Simulation summary

formula	symmetry	method	hole mass (harmonic mean over directions) [m_e]
tetragonal LaNbO$_4$ (lanthanum niobate)	P$\bar{4}$m2, #115	DFT (PBE)	6.504